Calculated properties

Within DFT-r2SCAN, RhCo₃Ni₂Pt₆ (I4/mmm, No. 139) (remark: doubtful) is found to have a shear modulus (Hill average) of 108.1 GPa, a Young's modulus (Hill average) of 280.6 GPa, an elastic constant C11 of 339.4 GPa, an elastic constant C12 of 196.8 GPa, an elastic constant C13 of 173.0 GPa and an elastic constant C33 of 319.9 GPa.